- α-cristobalite SiO2(101) with a single-silanol density of 4.9 nm⁻², reaction O-H* + SnMe(NMe2)3 → O-SnMe(NMe2)2* + HNMe2 (first ligand exchange), 1.63 nm² cell: r2SCAN+rVV10 d_Sn–O (newly formed bond, final state) 1.98 Å